Q: What does RPBE + harmonic transition-state theory on rescaled r2SCAN geometries and vibrations give for Oᵢ diffusion in Ta₄N₅ in I4/m (along [001], the fastest diffusion direction, p(H₂O) = p(H₂) = 1 bar, assuming a dilute solution and no compound formation) (remark: not checked against measurements)?
A: The log10 permeability in atoms/(m·s) at 100 °C is -48.9, the log10 permeability in atoms/(m·s) at 400 °C is -18.1 and the log10 permeability in atoms/(m·s) at 800 °C is -3.7.

Q: What does r2SCAN+rVV10 give for the etch step (*O)2SiF2 + COF2(g) → (*O)SiF3 + *OCOF (COF2 breaking the Si-O back bond; once the site has reacted with 1 HF) on amorphous SiO2 with 4.1 F per nm² (at the Si that starts bonded to F at 1.56, F at 1.57, O at 1.60 and O at 1.60 Å, whose 1.60 Å bond breaks, 1.45 nm² cell) (remark: one patch of a glass that a learned potential made; one site of one small amorphous model; the surface is metastable, as it has a lower form; charges from the smooth valence density)?
A: The Bader charge of the reacting Si atom at the transition state is 3.29 e, the Bader charge of the reacting O atom at the transition state is -1.43 e, the Bader charge of the reacting C atom at the transition state is 2.25 e and the Bader charge of the reacting F atom at the transition state is -0.69 e.

Q: What does LAK on r2SCAN geometries give for an O atom (bonded to 3 Ga; 3.28 Å from the defect) at interstitial H (charge -1; as a hydroxyl; nearest metals Zn at 2.5 Å, Ga at 2.5 Å, Ga at 2.5 Å, Ga at 2.6 Å and Ga at 2.8 Å) in amorphous gallium zinc oxide with an atomic Ga:Zn ratio of 5:1 (remark: such values missed their lab check; a learned potential made the glass; metals trap two of the electrons; includes a lasting rearrangement of the glass)?
A: The ¹⁷O quadrupolar coupling constant C_Q is 4.18 MHz.

Q: What does r²SCAN give for an In atom (bonded to 5 O; to 6 O without the defect; 2.77 Å from the defect) at an O vacancy holding one H (charge -1; as H on metal; the missing O was bonded to 2 In and 2 Ga; nearest metals Ga at 1.6 Å, In at 2.1 Å, Ga at 2.2 Å, In at 2.8 Å and Zn at 3.4 Å) in amorphous In-Ga-Zn oxide (In:Ga:Zn = 3:2:1) (remark: not checked against measurements; a learned potential made the glass; it may ionize in a larger cell; metals trap two of the electrons, and in HSE06 such forms are almost never as stable as charge +1; without the cell's charged background, about 0.2 eV higher per unit of positive charge; with the core hole its sign may differ)?
A: The initial-state ΔBE(In 1s) vs. the In mean in the defect-free film is -0.01 eV and the initial-state contribution to the In 1s binding energy shift, referenced to the same atom with no defect present is 0.01 eV.

Task: estimate the optB86b-vdW on r2SCAN geometries result for magnesium diffusion by exchange with a vacancy in titanium carbosilicide (Ti₃SiC₂) in P6₃/mmc (substitutional on the Si site, paired with V_Si) (remark: not checked against measurements).
Answer: E_b(solute–vacancy), with E_b > 0 for attraction -0.04 eV

Task: estimate the DLPNO-CCSD(T)/CBS//B3LYP-D4 plus ωB97M-V/SMD solvation result for aqueous Si-O scission with HF as the etching species (Si(OH)F₂-OSiH₃ cluster for SiO₂) (no additional explicit waters, 1 M etchant, associative pathway) (remark: this method missed its lab check; in ωB97M-V/SMD it lies below a neighboring minimum, so is no barrier from that side).
Answer: free energy of the third transition state (Si-O bond breaking) with respect to the isolated reactants at 25 °C 20.0 kJ mol⁻¹

Q: What does HSE06//r2SCAN+rVV10 give for the reaction O(surface) + Cl2(g) → 2 Cl(surface) + 1/2 O2(g) on initially clean rutile GeO₂(110) with 2.8 O atoms per nm² each replaced by 2 Cl atoms (1.07 nm² surface cell) (remark: not checked against measurements; sensitive to the slab's thickness)?
A: The mean ΔE_rxn from zero up to this coverage is -0.11 eV.

Task: estimate the HSE06 on r2SCAN geometries result for a Ga atom (neighbours O at 1.82, 1.86, 1.88 and 1.91 Å; nearest metal Zn at 2.98 Å; 2.56 Å from the defect) at interstitial H (charge +1; as a hydroxyl; nearest metals Ga at 2.4 Å, Ga at 2.5 Å, Ga at 2.6 Å, In at 2.8 Å and Zn at 2.8 Å) in amorphous In-Ga-Zn oxide (In:Ga:Zn = 2:3:1) (remark: such values missed their lab check; a learned potential made the glass).
Answer: nuclear quadrupole coupling constant C_Q of ⁷¹Ga 36.0 MHz and quadrupolar asymmetry 0.51

Task: estimate the HSE06 result for N on O's site near the interface of SiO2 on the polar faces of GaN (0.7 Å into the amorphous SiO2 from interface 1, the Ga face, (0001), of GaN against SiO2, at a site bonded to 2 Ga + 1 Si) (remark: one site in one model; shallow levels aren't counted).
Answer: preferred charge state in the p-type limit (Fermi level at the GaN VBM) 1 e and stable charge q at the GaN conduction-band edge Fermi level position -1 e

Task: estimate the r2SCAN+rVV10 result for the etch step Cl2(g) → Cl (on 2 Au) + Cl (on 3 Au) (Cl2 breaking its Cl-Cl bond) on bare Au(111) (1.16 nm² cell) (remark: not checked against measurements; a structure isn't fully relaxed).
Answer: E_TS − E_IS 0.00 eV, E_TS relative to the separated reactants -0.62 eV, activation energy of the reverse reaction 2.08 eV and overall barrier (largest rise from any state to a later one) 0.00 eV

Task: estimate the r²SCAN result for an O atom (bonded to 3 Ga at 1.85 to 2.00 Å) in amorphous indium gallium oxide with an atomic In:Ga ratio of 1:5 (sample 6, generated by quenching, no defect introduced) (remark: such values missed their lab check; a learned potential made the glass).
Answer: ¹⁷O quadrupolar coupling constant C_Q 5.53 MHz and quadrupolar asymmetry 0.48

Q: What does rev-vdW-DF2 give for SiH₃Cl adsorbed on Si-terminated NbSi₂(101̄2) precovered with 6.5 Br per nm² (surface cell area 1.53 nm²) (remark: a rough estimate, and no saddle; the path's top lies elsewhere)?
A: The penetration barrier through the adlayer, relative to the gas-phase molecule is 0.56 eV.

Q: What does PBEsol on HSE06 geometries give for Sr on Hf's site next to Ta on Hf's site in monoclinic HfO2 in P21/c (charge 0, spin 1/2, about C1 symmetry, nucleus: O with 1 O at 2.08 Å and 4 Hf at 2.19 to 2.46 Å, 2.08 Å from the atom with the most spin)?
A: The isotropic hyperfine parameter a for ¹⁷O is -59.5 MHz, the axial component of the ¹⁷O hyperfine tensor, (A∥ − A_iso)/2 is -62.5 MHz, the ¹⁷O nuclear quadrupole coupling e²Qq/h is -5.65 MHz and the integrated spin magnetization in the atom's Voronoi volume is 0.396 electrons.

Q: What does r2SCAN + T-matrix and Boltzmann transport give for In_C in beta-carborundum (charge state +1, 2 unpaired electrons, free-carrier scattering neglected, defect concentration 1 × 10²⁰ cm⁻³) (remark: this method missed its lab check on dopants that give free carriers; leaves out scattering by the defect's spin or reorientation; may not be converged in the phonon mesh; rough, as its electronic state depends on the k-points)?
A: The κ_L (300 K, defect mass perturbation only) is 197 W/(m K).

Q: What does r2SCAN+rVV10 give for a free-standing (0001) film of 7 cation layers cut from α (corundum, R-3c) Al2O3 (indexed on a 4.8 × 4.8 × 13.0 Å cell, 2×2 cell, bare, doped with 1 La for Al per 78 Å² cell, dopants in the second cation layer) (remark: not checked against measurements)?
A: The solution energy (taking up hexagonal La2O3 and giving off corundum) is 3.043 eV per La and the dopant-induced shift in the vacuum-level step ΔE_vac (dopant side minus far side) is -1.03 eV.

Task: estimate the r²SCAN result for Ga interstitial near the amorphous HfO₂/amorphous In₃GaZn₂O₈ interface (7.0 Å into the amorphous In3GaZn2O8 from interface 2, bonded to 4 O at charge +3) (remark: one site in one model; shallow levels aren't counted).
Answer: most stable charge state over the full E_F range of the a-In₃GaZn₂O₈ bandgap 3 e

Task: estimate the r²SCAN result for an O atom (bonded to 1 In and 3 Zn; 3.49 Å from the defect) at an O vacancy (charge 0; the missing O was bonded to 2 In and 2 Zn; nearest metals In at 1.4 Å, Zn at 1.7 Å, In at 2.6 Å, Zn at 2.7 Å and Zn at 3.0 Å) in amorphous indium zinc oxide with an atomic In:Zn ratio of 1:1 (remark: such values missed their lab check; a learned potential made the glass; it may ionize in a larger cell).
Answer: ¹⁷O quadrupolar coupling constant C_Q -3.32 MHz and quadrupolar asymmetry 0.76

Task: estimate the r2SCAN+rVV10 result for the etch step *OH + *OH → *O + H2O(g) (H2O forming from OH and a neighbouring OH; once the site has reacted with 2 HBr) on bare bixbyite Y₂O₃(111) slab (1.94 nm² surface cell) (remark: the initial surface may have a lower form).
Answer: slab valence band maximum (VBM) including surface states, relative to vacuum, before reaction -5.91 eV and lowest unoccupied orbital energy of the initial slab on the absolute vacuum scale -2.38 eV

Task: estimate the r2SCAN on HSE06 geometries result for the (Al_Si + Al_Si) complex in beta-trisilicon tetranitride (charge -1, spin 1/2, about Cs symmetry, nucleus: Al with 4 N at 1.81 to 1.87 Å, part of the defect, 1.87 Å from the atom with the most spin, mean of 2 alike).
Answer: ²⁷Al quadrupolar coupling constant 4.34 MHz and integrated spin magnetization in the atom's Voronoi volume -0.001 electrons

Q: What does r2SCAN on r2SCAN+rVV10 geometries give for a C atom (bonded to 3 H and C; one of 3 alike) of intact adsorbed tBuOH on clean NiSi(010) surface (indexed in Pnma with b as the shortest axis) (surface concentration Γ = 0.89 nm⁻²) (remark: the thin slab distorts; the surface is metastable, as it has a lower form; the hole is probably overscreened in this small cell)?
A: The final-state Bader charge of C, including the core-hole charge is -1.12 e and the Bader electrons gained by the adsorbate upon core-hole creation (overestimates the charge transfer) is 0.33.

Q: What does HSE06 give for the polar Pca2₁ phase of Hf₀.₅Zr₀.₅O₂ with 6.25 cat.% La and H on 3.12% of anion sites (stress-free, Hf₁₅Zr₁₅La₂O₆₂H₂ SQS supercell, one configuration) (remark: not checked against measurements)?
A: The Hill-averaged bulk modulus is 200 GPa and the arithmetic mean of the Voigt and Reuss shear moduli is 104 GPa.

Task: estimate the r²SCAN result for magnesium difluoride (MgF₂) in P4₂/mnm (rutile-type structure, shear on (001) along [010], other stresses relaxed) (remark: this method missed its lab check; the crystal gives way abruptly).
Answer: theoretical shear strength at the first true-stress peak 17.0 GPa

Q: What does LDA give for polar o-HfO₂ co-doped on the cation sublattice with Al (6.25%) and Mo (3.12%) (unstressed, one Hf₂₉Al₂MoO₆₄ special quasi-random structure, single-domain, long axis labelled 1, positive 3 along the polarization relative to the fluorite parent phase) (remark: not checked against measurements; uncertain, as one strain is very soft)?
A: The d33 piezoelectric coefficient is -2.6 pm/V, the d31 piezoelectric coefficient is -3.8 pm/V, the d32 piezoelectric coefficient is -1.9 pm/V, the d15 piezoelectric coefficient is -3.6 pm/V and the d24 piezoelectric coefficient is 8.9 pm/V.

Q: What does ωB97X-D3(BJ) give for the transition state of the gas-phase ligand exchange Hf(N(CH3)2)4 + SiH2I2 → Hf(N(CH3)2)3I + SiH2IN(CH3)2 (singlet reaction channel)?
A: The r(Si–N) for the bond being formed is 1.88 Å and the Si–N Mayer bond order (forming bond) is 0.75.